First-principles data

Q: What does PBEsol give for the (112̄0) surface of Nb₂CP MAX phase (6.5 Å thick film)?
A: The vacuum work function is 4.1 eV.

Task: estimate the SCAN result for LiF₂H (#166).
Answer: calculated width of the largest electronic gap close to EF 8.693 eV and calculated E_LUMO − E_HOMO 8.693 eV

Q: What does SevenNet-0 (machine-learned potential) give for the (100) surface of MgZn3O4 (Imm2) (3.5 Å film)?
A: The E_surf is 1.0 J/m^2.

Experiment gives ZnSe (cubic, F-43m) an electron affinity of 4.09 eV.
Q: What does PBEsol give for the (101̄0) surface of 4H-zinc selenide (6.9 Å thick film)?
A: The electron affinity χ is 4.1 eV.

Task: estimate the r²SCAN result for an indium dopant on a zinc site (site 1 of 2) in MgCd₃Zn₂O₆ (magnesium cadmium zinc oxide) (#156) (1/6 substitution).
Answer: a-axis lattice constant 3.419 Å, cell parameter along the c axis 16.96 Å, doped-site bond distance d_avg, averaged over the 4 nearest neighbours 2.105 Å and change in average atomic volume 1.750 %

Task: estimate the PBE+D3(BJ) result for BiAs₃SeTe₅ (#8).
Answer: mean separation ⟨d⟩ between arsenic and its 6 closest neighbors 2.924 Å

Task: estimate the PBE+D3(BJ) result for a sheet of SnSSe (#156) (3L) (remark: doubtful).
Answer: IP 6.0 eV

Task: estimate the Stillinger-Weber (force field) result for Cd2SeS (P-4m2).
Answer: Hill-averaged shear modulus GH 35.94 GPa, Hill-averaged Young's modulus 89.15 GPa and formation energy referenced to the F4̄3m phases of CdS and CdSe 5.056 meV/atom